Q: What does DFT-r2SCAN give for the (111) dinickel silicide surface [Fm-3m, #225] (12.1 Å thick layer)?
A: The surface energy is 1.51 J/m2.

Task: estimate the DFT-r2SCAN result for the (110) PtSbYb surface [F-43m, #216] (4.6 Å thick layer) (remark: doubtful).
Answer: surface energy 0.95 J/m2

Task: estimate the PET-OMat-S (machine-learned potential) result for the (11-20) BaCu₂In surface [R-3m, #166] (6.7 Å thick layer).
Answer: surface energy 0.66 J/m2

Q: What does MS-PBEl give for the (001) AuHf₄S₈ surface [F-43m, #216] (10.4 Å thick layer) (remark: doubtful: it includes the strain energy of another functional's geometry)?
A: The surface energy is 0.21 J/m2.

Task: estimate the N12-SX result for the (100) surface of CaAlSiN3 [P21] (4.9 Å film) (remark: doubtful: it includes the strain energy of another functional's geometry).
Answer: surface energy 1.54 J/m2

Q: What does PET-OMAD-S (machine-learned potential) give for the (100) surface of NbRh5 [Cmmm] (5.7 Å film)?
A: The surface energy is 2.68 J/m2.

Task: estimate the BEEF-vdW result for the (11-20) surface of La2PTe [R3m] (17.0 Å film) (remark: doubtful: it includes the strain energy of another functional's geometry).
Answer: surface energy 0.93 J/m2

Q: What does DFT-HSE06 give for the (101) PdRh₂Zn₃ surface [P4/mmm, #123] (11.3 Å thick layer) (remark: doubtful: it includes the strain energy of another functional's geometry)?
A: The surface energy is 1.88 J/m2.

Task: estimate the DFT-r2SCAN result for the (001) surface of FeB-type LaSi [Pnma] (9.0 Å film).
Answer: surface energy 1.16 J/m2

Q: What does rev-vdW-DF2 give for the (110) surface of Mg3RhCu2 [P4/mmm] (4.4 Å film) (remark: doubtful: it includes the strain energy of another functional's geometry)?
A: The surface energy is 1.12 J/m2.

Q: What does DFT-r2SCAN give for the (010) surface of Ag2AsS3 [Imm2] (5.7 Å film)?
A: The surface energy is 0.27 J/m2.

Task: estimate the PET-OMat-S (machine-learned potential) result for the (11-20) surface of In2AlN3 [P-3m1] (4.7 Å film).
Answer: surface energy 1.60 J/m2

Q: What does DFT-HSE06 give for the (11-20) FeH₆MgRb₂ surface [P-3m1, #164] (6.0 Å thick layer)?
A: The surface energy is 0.30 J/m2.

Q: What does DFT-PBEsol give for the (10-10) AuGe₂In₃Yb₃ surface [P-62m, #189] (6.3 Å thick layer)?
A: The surface energy is 1.05 J/m2.

Task: estimate the r²SCAN+SOC result for the (010) AlAuCaSr surface [Amm2, #38] (4.4 Å thick layer) (remark: doubtful: it includes the strain energy of another functional's geometry).
Answer: surface energy 0.60 J/m2

Task: estimate the DFT-PBEsol result for the (11-20) surface of MgLa2VO6 [R-3] (11.1 Å film).
Answer: surface energy 1.09 J/m2